Computed values

## Mo2SSe2Te (P3m1), V substituting for Mo (next to 3 S and 3 Se), 8.33% V
PBE+D3(BJ) results
calculated gap between filled and empty levels: 0.000 eV